Computed values

Crystal & Symmetry & Case & Functional & Result \\
\hline
IGZO & #10 & complex formed by a missing In atom and W at the In position, an ordered alloy & DFT-HSE06 & binding energy (positive if they attract) (Fermi level at the conduction band's bottom) 2.46 eV \\
Ca$_{2}$InO$_{6}$Rh & #14 & (010) surface, top layer O, then O and Ca & DFT-r2SCAN & outer atoms move out from slab middle (O) -0.27 Å \\
MoRu$_{7}$ & #187 & (10-11) surface, top layer 2 Ru, then MoRu & DFT-r2SCAN & work function 4.5 eV \\
InGa2Te3 & C2/m & interstitial H & r²SCAN+rVV10 with HSE06 band edges & zero phonon line (electron capture at charge 0) 1.17 eV; relaxation energy (electron capture at charge 0) 0.48 eV; mean phonon energy (electron capture at charge 0) 70 meV; classical barrier to nonradiative capture (electron capture at charge 0) 0.26 eV; emission peak if radiative (electron capture at charge 0) 0.70 eV; emission width at 300 K (electron capture at charge 0) 0.46 eV \\